isolated Pd adatom at the B-type step (triangular microfacet) on Al(111)
functional: r²SCAN+rVV10
remark: the adatom is metastable, as it's lower once it enters or rearranges the surface
distance to the nearest Al atom (at the step's foot): 2.37 Å
magnitude of its Hirshfeld spin moment (at the step's foot): 0.00 μB